[DFT (PBEsol)] ordered Sc0.25Ga0.75N [Cm, monoclinic]: average distance between Ga and its 4 nearest neighbours = 1.967 angstrom, average distance between Sc and its 4 nearest neighbours = 2.051 angstrom